DD-r2SCAN run on sapphire (aluminum oxide), Y_Al–V_O complex, M_tot = 1 μ_B at q = -1, M_tot = 0 μ_B at q = -2 (remark: the spin is unsure; a lower electronic state was found; such values missed their lab check) finished: full width at half maximum of the emission band at 0 K for hole capture at charge -2 = 0.70 eV
DD-r2SCAN run on 4H-silicon carbide in #186, C_Si–F_i complex, at the h site of Si, total magnetic moment 0 μ_B for q = +1 and 1 μ_B for q = 0 (remark: one charge is never the lowest (negative U); such values missed their lab check) finished: spectral width of the emission at T = 0 K (e⁻ capture, initial q = +1) = 0.51 eV, full width at half maximum of the emission band at 0 K for hole capture at charge 0 = 0.47 eV